First-principles data

## YLa$_{3}$O$_{6}$ (Cm)
MS-PBEl results
remark: doubtful: it includes the strain energy of another functional's geometry
excess enthalpy over a mechanical mixture of P$\bar{3}$m1 La$_{2}$O$_{3}$ and P$\bar{3}$m1 Y$_{2}$O$_{3}$: 16.70 meV per atom